Computed values

Compound, Space group, Case, observed, Method, Result
Cu2CrMnO4, C2/c, -, -, PBE+U, maximum local spin moment 4.500 Bohr magnetons
Ni₂MnGa, "I4/mmm, tetragonal", "uniaxially strained by +3% along [100], zero transverse strain", unstrained Ni2MnGa (Fm-3m): saturation moment per atom = 1.05 μB, GGA-PBEsol, net magnetization 1.02 μB/atom